* OH-terminated monoclinic HfO₂(1̄11) (2.3 terminal and 2.3 bridging OH nm⁻²), reaction O-H* + HfCl4 → O-HfCl3* + HCl, A = 1.31 nm², P = 10 Pa: transition-state theory on optB88-vdW//r2SCAN+rVV10 (remark: r2SCAN+rVV10 missed its lab check on sticking probabilities; the saddle may be that of another motion; with estimated vibrations) log10 of the net rate per site in s⁻¹, ignoring competing reactions (150 °C) 3.6, log10 of the net rate per site in s⁻¹, ignoring competing reactions (250 °C) 4.1, log10 of the net rate per site in s⁻¹, ignoring competing reactions (350 °C) 4.1, log10 of the net rate per site in s⁻¹, ignoring competing reactions (450 °C) 4.0
* Si(100) (2×1) reconstructed surface with every dimer atom capped by one H, reaction Si-H* + HfCp(NMe2)3 → Si-Hf(C5H5)(NMe2)2* + HNMe2 (HfCp(NMe2)3 = (cyclopentadienyl)tris(dimethylamido)hafnium), A = 1.18 nm², P = 10 Pa: transition-state theory on optB88-vdW//r2SCAN+rVV10 (remark: r2SCAN+rVV10 missed its lab check on sticking probabilities) log10 of the net rate per site in s⁻¹, ignoring competing reactions (150 °C) -0.7, log10 of the net rate per site in s⁻¹, ignoring competing reactions (250 °C) -1.0, log10 of the net rate per site in s⁻¹, ignoring competing reactions (350 °C) -1.2, log10 of the net rate per site in s⁻¹, ignoring competing reactions (450 °C) -1.3
* bare W(110), reaction MoO2Cl2 → MoO2Cl* + Cl* at a full inhibitor layer of dichlorodimethylsilane (bound by SiMe2Cl2 → SiC2H6* + 2 Cl*; 2.0 per nm²), less one molecule per cell,, 1.48 nm² cell, gas at 10 Pa: transition-state theory on rev-vdW-DF2//r2SCAN+rVV10 (remark: not checked against measurements; the product can fall back, so it assumes a further step that takes 1 s; with estimated vibrations) log10 of the net rate per site in s⁻¹, ignoring competing reactions (250 °C) -2.8, log10 of the net rate per site in s⁻¹, ignoring competing reactions (400 °C) -2.2, log10 of the net rate per site in s⁻¹, ignoring competing reactions (550 °C) -1.8
* Ru(0001), with a full layer of H in fcc hollows, reaction HfCp(NMe2)3 → Hf(C5H5)(NMe2)2* + NMe2* (HfCp(NMe2)3 = (cyclopentadienyl)tris(dimethylamido)hafnium), 1.01 nm² cell, gas at 10 Pa: transition-state theory on r2SCAN+rVV10 (remark: this method missed its lab check on sticking probabilities; a lower path may exist; a lower, reacted state exists; another reaction may be faster; crowded by its periodic images; the product can fall back, so it assumes a further step that takes 1 s; with estimated vibrations) log10 of the net rate per site in s⁻¹, ignoring competing reactions (150 °C) -16.1, log10 of the net rate per site in s⁻¹, ignoring competing reactions (250 °C) -16.0, log10 of the net rate per site in s⁻¹, ignoring competing reactions (350 °C) -15.9, log10 of the net rate per site in s⁻¹, ignoring competing reactions (450 °C) -15.8
* (0001) surface of β-Si₃N₄ with 6.0 OH and 6.0 NH groups per square nanometre, reaction O-[C4H12NSi]* + Hf(NMe2)4 → O-Hf(NMe2)3* + [C4H12NSi]NMe2 (Hf(NMe2)4 = tetrakis(dimethylamido)hafnium) at a full inhibitor layer of bis(dimethylamino)dimethylsilane (bound by SiMe2(NMe2)2 + H* → SiC4H12N* + C2H7N; 2.0 per nm²), A = 1.50 nm², P = 10 Pa: transition-state theory on ωB97M-V//r2SCAN+rVV10 (remark: not checked against measurements; from a constrained structure, not a true saddle; the final products' energy is unknown; the slab has a lower form; with estimated vibrations) log10 of the net rate per site in s⁻¹, ignoring competing reactions (150 °C) -33.0, log10 of the net rate per site in s⁻¹, ignoring competing reactions (250 °C) -27.3, log10 of the net rate per site in s⁻¹, ignoring competing reactions (350 °C) -23.3
* Cu₂O(100) with a bridging OH density of 5.6 nm⁻², as a model of the native oxide on Cu, reaction O-H* + MoCl5 → O-MoCl4* + HCl at a full inhibitor layer of aniline (bound by aniline + OH* → C6H6N* + H2O; 4.2 per nm²), less one molecule per cell,, A = 1.43 nm², P = 10 Pa: transition-state theory on optB88-vdW//r2SCAN+rVV10 (remark: not checked against measurements; an unconfirmed saddle; the adsorbed precursor is ionized, so this holds only at about one per cell; with estimated vibrations) log10 of the net rate per site in s⁻¹, ignoring competing reactions (250 °C) 0.4, log10 of the net rate per site in s⁻¹, ignoring competing reactions (400 °C) 2.6, log10 of the net rate per site in s⁻¹, ignoring competing reactions (550 °C) 2.3
* a-Al₂O₃ (7.2 OH/nm²), reaction [C2H5O]* + Mo(cht)(CO)3 → [C2H5O]Mo(cht)(CO)2* + CO (Mo(cht)(CO)3 = tricarbonyl(cycloheptatriene)molybdenum) at a full inhibitor layer of ethanol (bound by EtOH + OH* → C2H5O* + H2O; 5.4 per nm²), A = 1.11 nm², P = 10 Pa: transition-state theory on HSE06-D3(BJ)//r2SCAN+rVV10 (remark: not checked against measurements; a spectator ligand has slipped on or left its metal; an unconfirmed saddle; one patch of a glass that a learned potential made; the separated products may be too high; the slab has a lower form; with estimated vibrations) log10 of the net rate per site in s⁻¹, ignoring competing reactions (150 °C) -25.5, log10 of the net rate per site in s⁻¹, ignoring competing reactions (250 °C) -21.1, log10 of the net rate per site in s⁻¹, ignoring competing reactions (350 °C) -18.0
* clean Cu(111), reaction [C12H28NSi]* + HfCl4 → Cl* + [C12H28NSi]HfCl3* at a full inhibitor layer of (dimethylamino)dimethyl(octyl)silane (bound by SiMe2(nOct)(NMe2) → SiC12H28N* + ½ H2; 1.3 per nm²), A = 1.48 nm², P = 10 Pa: transition-state theory on r2SCAN+rVV10 (remark: not checked against measurements; the product can fall back, so it assumes a further step that takes 1 s; with estimated vibrations) log10 of the net rate per site in s⁻¹, ignoring competing reactions (150 °C) -17.3, log10 of the net rate per site in s⁻¹, ignoring competing reactions (250 °C) -16.3, log10 of the net rate per site in s⁻¹, ignoring competing reactions (350 °C) -15.6
* bare TiN(100), reaction Hf(NMe2)4 → C8H23HfN4* + H* (by C-H scission, on the surface's metal atoms; Hf(NMe2)4 = tetrakis(dimethylamido)hafnium) at a full inhibitor layer of butanal (bound by butanal → C4H7O* + ½ H2; 5.6 per nm²), less one molecule per cell,, 1.78 nm² cell, gas at 10 Pa: transition-state theory on optB88-vdW//r2SCAN+rVV10 (remark: not checked against measurements; a higher saddle may lie on the way; an unconfirmed saddle; assumes that the H is carried off; with estimated vibrations) log10 of the net rate per site in s⁻¹, ignoring competing reactions (150 °C) -23.9, log10 of the net rate per site in s⁻¹, ignoring competing reactions (250 °C) -20.9, log10 of the net rate per site in s⁻¹, ignoring competing reactions (350 °C) -18.8
* a-SiO₂ (4.1 OH/nm²), reaction W(CO)6 → W(CO)5* + CO, A = 1.45 nm², P = 10 Pa: transition-state theory on ωB97M-V//r2SCAN+rVV10 (remark: r2SCAN+rVV10 missed its lab check on sticking probabilities; one patch of a glass that a learned potential made; the slab has a lower form) log10 of the net rate per site in s⁻¹, ignoring competing reactions (150 °C) -6.3, log10 of the net rate per site in s⁻¹, ignoring competing reactions (250 °C) -5.2, log10 of the net rate per site in s⁻¹, ignoring competing reactions (350 °C) -4.4, log10 of the net rate per site in s⁻¹, ignoring competing reactions (450 °C) -3.9
* Mo native oxide, modeled as a-MoO₃ with 4.1 OH/nm², reaction Mo(NtBu)2(NMe2)2 → Mo(NtBu)2(NMe2)* + NMe2* (Mo(NtBu)2(NMe2)2 = bis(tert-butylimido)bis(dimethylamido)molybdenum), A = 1.46 nm², P = 10 Pa: transition-state theory on HSE06-D3(BJ)//r2SCAN+rVV10 (remark: r2SCAN+rVV10 missed its lab check on sticking probabilities; an electron probably moves on adsorption; from a constrained structure, not a true saddle; one patch of a glass that a learned potential made; the adsorbed molecule is an ion; the product can fall back, so it assumes a further step that takes 1 s; with estimated vibrations) log10 of the net rate per site in s⁻¹, ignoring competing reactions (150 °C) -4.1, log10 of the net rate per site in s⁻¹, ignoring competing reactions (250 °C) -3.1, log10 of the net rate per site in s⁻¹, ignoring competing reactions (350 °C) -5.4, log10 of the net rate per site in s⁻¹, ignoring competing reactions (450 °C) -7.4
* clean Mo(110), reaction CHO2* → H* + CO2 at a full inhibitor layer of HCOOH (bound by HCOOH → CHO2* + ½ H2; 7.2 per nm²), slab cell with a surface area of 1.54 nm²: transition-state theory on r2SCAN+rVV10 (remark: this method missed its lab check on layers' densities and losses; a higher saddle may lie on the way) log10 of the net rate per site in s⁻¹, ignoring competing reactions (150 °C) -4.9, log10 of the net rate per site in s⁻¹, ignoring competing reactions (250 °C) -0.8, log10 of the net rate per site in s⁻¹, ignoring competing reactions (350 °C) 1.8, log10 of the net rate per site in s⁻¹, ignoring competing reactions (450 °C) 3.6
* a-TiO₂ (4.1 OH/nm²), reaction O-H* + Hf(MeCp)2Me2 → O-Hf(MeCp)Me2* + MeCpH (Hf(MeCp)2Me2 = dimethylbis(methylcyclopentadienyl)hafnium), A = 1.46 nm², P = 10 Pa: transition-state theory on rev-vdW-DF2//r2SCAN+rVV10 (remark: this method missed its lab check on sticking probabilities; an upper limit; one patch of a glass that a learned potential made; with estimated vibrations) log10 of the net rate per site in s⁻¹, ignoring competing reactions (150 °C) -2.8, log10 of the net rate per site in s⁻¹, ignoring competing reactions (250 °C) -2.8, log10 of the net rate per site in s⁻¹, ignoring competing reactions (350 °C) -2.7, log10 of the net rate per site in s⁻¹, ignoring competing reactions (450 °C) -2.7
* amorphous RuO₂ film on Ru(0001) bearing 3.8 OH/nm² (model of the native oxide on Ru), reaction Hacac → C5H7O2* + H* (by C-H scission; Hacac = acetylacetone (enol)), A = 1.57 nm², P = 10 Pa: transition-state theory on optB88-vdW//r2SCAN+rVV10 (remark: r2SCAN+rVV10 missed its lab check on sticking probabilities; a structure isn't fully relaxed; its electronic state is in doubt; one patch of a glass that a learned potential made; the path was followed in a higher electronic state; the product can fall back, so it assumes a further step that takes 1 s; with estimated vibrations) log10 of the net rate per site in s⁻¹, ignoring competing reactions (150 °C) -4.5, log10 of the net rate per site in s⁻¹, ignoring competing reactions (250 °C) -6.5, log10 of the net rate per site in s⁻¹, ignoring competing reactions (350 °C) -7.9, log10 of the net rate per site in s⁻¹, ignoring competing reactions (450 °C) -8.8